DFT results

At the r2SCAN meta-GGA level, InTi2ScC in P4/mmm, no. 123 shows a cell parameter a of 4.263 angstrom and a length of lattice vector c of 4.470 angstrom.
According to DFT-LDA, AlTaTi in P63/mmc, no. 194 (remark: doubtful: it includes the strain energy of another functional's geometry) has an E_form of -0.3 eV/atom.
At the HSE06 hybrid DFT level, Ni substituting for Mn in GdV4Mn3O12 in Im-3 (1 in 6) (remark: doubtful: the cell isn't fully relaxed) shows a substitutional energy of 2.4 eV.
According to optB88-vdW, a (010)-oriented Pd5Rh surface in Cmmm, no. 65 (film 5.8 angstroms in thickness) has a near-Fermi-level density of states (DOS, window half-width ≈ 0.2 eV) of 2.220 states/eV per atom.
At the mBEEF level, the (010) surface of La2IrPd in Amm2 (3.9 Å film) (remark: doubtful: it includes the strain energy of another functional's geometry) shows a γ_surf of 0.8 J/m^2.
At the DFT (PBEsol) level, Pt substituting for Ag in Zn5AgPd4 in P4/mmm, no. 123 (1 of 4 replaced) shows a cell parameter a of 2.862 angstrom, a length of lattice vector c of 17.05 angstrom, a mean dopant-site bond length (CN = 12) of 2.747 angstrom and a per-atom volume change ΔV/V0 of -0.520 %.
According to r2SCAN meta-GGA, AlAg2Ti3 in P4/mmm, no. 123 has a net magnetization of 0.5 μB per atom.
According to r2SCAN meta-GGA, Ge substituting for P (site 4 of 4) in Al6P4AsSb in Pm (1 in 16) has a cell parameter a of 6.937 angstrom, a lattice parameter b of 3.951 angstrom, a length of lattice vector c of 9.783 angstrom, a mean dopant-site bond length (CN = 4) of 2.421 angstrom and a per-atom volume change ΔV/V0 of 0.487 %.
According to DFT-LDA, a neutral O vacancy defect in Cu6CaO8 in Fm-3m, no. 225 (calculated in a cell of 30 atoms) has a near-Fermi-level density of states (DOS, window half-width ≈ 0.4 eV) of 0.512 states/eV per atom.
According to HSE06 hybrid DFT, Si substituting for Ga in GaTa4C3 in P63/mmc, no. 194 (16.7% Si-doped) has a near-Fermi-level density of states (DOS, window half-width ≈ 0.4 eV) of 0.272 states/eV per atom.
According to PET-OMAD-S (machine-learned potential), La2Mg2Sb2N in I4/mmm, no. 139 has a V/N of 23 Å3/atom.
At the HSE06 hybrid DFT level, a (101)-oriented Al4Mo2Sc surface in I4/mmm, no. 139 (film 16.5 angstroms in thickness) (remark: doubtful: it includes the strain energy of another functional's geometry) shows a γ_surf of 1.9 J/m^2.
According to rSCAN, Nb substituting for Cd in wurtzite cadmium selenide (25% Nb-doped) (remark: doubtful: the moment doesn't fit the electron count, so bands are partly filled on this k-mesh) has a net spin magnetic moment per cell of 2.392 μ_B and a largest single-site spin moment (m_max) of 1.553 μ_B.
According to r2SCAN meta-GGA, Nb substituting for Ta (site 1 of 3) in Ta3Si5C8 in P3m1, no. 156 (11.1% Nb-doped) has a cell parameter a of 3.176 angstrom, a length of lattice vector c of 21.62 angstrom, a mean dopant-site bond length (CN = 4) of 2.085 angstrom and a per-atom volume change ΔV/V0 of 0.053 %.
At the HSE06 hybrid DFT level, Zn substituting for Ge (7-fold site) in Al6PtY2Ge4 in R-3m, no. 166 (1 of 16 replaced) (remark: doubtful) shows a near-Fermi-level density of states (DOS, window half-width ≈ 0.4 eV) of 0.178 states/eV per atom.
According to PET-MAD-S 1.6 (machine-learned potential), V substituting for Zr in HfZrIr6 in P4/mmm (1 in 4) has a substitutional energy of 1.1 eV.
At the vdW-DF2 level, W2B2C in Imm2, no. 44 (remark: doubtful: it includes the strain energy of another functional's geometry) shows an energy of mixing ΔE_mix (reference states: W2B3 and W2C3, both in space group Imm2) of 302.6 meV per atom.
At the r2SCAN meta-GGA level, vanadium substituting for Nb in A15 AuNb3 (16.7% V-doped) shows a near-Fermi-level density of states (DOS, window half-width ≈ 0.4 eV) of 0.981 states/eV per atom, a spin polarization near the Fermi level of 15.12 %, a net spin magnetic moment per cell of 2.203 μ_B and a largest single-site spin moment (m_max) of 1.571 μ_B.
At the HSEsol level, Ba2In7Al in P-4m2 shows a near-Fermi-level density of states (DOS, window half-width ≈ 0.4 eV) of 0.247 states/eV per atom.
According to rev-vdW-DF2, the (10-11) surface of Mg4Au2In in R-3m (4.0 Å film) (remark: doubtful: it includes the strain energy of another functional's geometry) has a γ_surf of 0.9 J/m^2.
At the r2SCAN+SOC level, S substituting for P in Rh9La3P2 in P-3m1, no. 164 (1 of 4 replaced) shows a near-Fermi-level density of states (DOS, window half-width ≈ 0.4 eV) of 0.572 states/eV per atom.
At the DFT (PBEsol) level, Br substituting for Cl in Rb2TcCl6 in Fm-3m (1 in 24) shows a near-Fermi-level density of states (DOS, window half-width ≈ 0.4 eV) of 0.842 states/eV per atom.
According to DFT (PBEsol), ordered Ca2Au3InAl0.5Ga3.5 in I-42m, no. 121 has a near-Fermi-level density of states (DOS, window half-width ≈ 0.4 eV) of 0.397 states/eV per atom and an energy of mixing ΔE_mix (reference states: Ca2Au3InGa4 and Ca2Au3InAl4, both in space group P-4m2) of -8.848 meV per atom.
According to r2SCAN meta-GGA, a neutral O vacancy defect (4-fold site) in HfCr2CaO6 in R3, no. 146 (calculated in a cell of 40 atoms) has a mean outward relaxation of the nearest neighbours around the defect of -0.014 angstrom and a maximum host-atom displacement Δr_max of 0.129 angstrom.